According to r²SCAN on r²SCAN+rVV10 geometries, a surface N atom (bonded to 2 H and Si, and to Zr of the adsorbate; donating an H bond to N; level with the adsorbate-free surface's top heavy atom; one of 3 alike) beside the adsorbed product of the step N-H* + ZrCl4 → N-ZrCl3* + HCl on (0001) face of beta-Si3N4 bearing 6.0 NH2 and 6.0 NH species per square nanometre (adsorbate coverage of 0.67 per nm²) (remark: the product may have lower forms) has a Q_Bader of N (ground state) of -1.66 e, a Bader charge on core-ionised N, counting the hole's positive charge of -1.47 e and a range of initial-state N 1s core-level shifts among like atoms (max − min) of 0.28 eV.

According to r2SCAN meta-GGA, a Zn atom (bonded to 5 O at 2.00 to 2.19 Å) in a-In-Zn-O (cation ratio In:Zn = 1:5) (undefected host, quenched structure no. 2) (remark: such values missed their lab check; a learned potential made the glass) has a ⁶⁷Zn quadrupole coupling constant (C_Q) of -9.2 MHz and a ηQ of 0.69.